DFT results

[PBEsol] MnPd2Sb [Fm-3m, #225], lattice parameters set to MnNi2Sb values (remark: without LO-TO splitting): highest zone-center phonon = 254 cm-1
[HSE06] BaCdZn2 [R3m, #160] (remark: without LO-TO splitting): highest zone-center phonon = 152 cm-1
[PBEsol] V2RhNi8 [C2/m, #12] (remark: without LO-TO splitting): highest zone-center phonon = 283 cm-1
[r²SCAN] CsNa2PSe4 [I-42m] (remark: without LO-TO splitting): highest zone-center phonon = 423 cm-1
[PET-OMat-S (machine-learned potential)] Y2Mn3RuSi4 [P-4m2] (remark: without LO-TO splitting): highest zone-center phonon = 403 cm-1
[PET-OMat-S (machine-learned potential)] nickel digermanide [Fm-3m, #225] (remark: without LO-TO splitting): highest zone-center phonon = 199 cm-1
[PET-OMat-S+D3(BJ) (machine-learned potential)] C6H5ClN2 [P-1, #2] (remark: without LO-TO splitting): highest zone-center phonon = 3166 cm-1
[LDA] LiSbSe2 [R-3m, #166] (remark: without LO-TO splitting): highest zone-center phonon = 269 cm-1
[GFN1-xTB (tight binding)] RhCu7 [P-6m2, #187] (remark: without LO-TO splitting): highest zone-center phonon = 226 cm-1
[PET-OMat-S+D3(BJ) (machine-learned potential)] C6H2Br2N2O [P212121, #19], under 3 GPa pressure (remark: without LO-TO splitting): highest zone-center phonon = 3189 cm-1
[MACE-MPA-0 (machine-learned potential)] MoMnRuZn [F-43m, #216] (remark: without LO-TO splitting): highest zone-center phonon = 213 cm-1
[CHGNet 0.3.0 (machine-learned potential)] Cs2WOBr5 [I4mm] (remark: without LO-TO splitting): highest zone-center phonon = 795 cm-1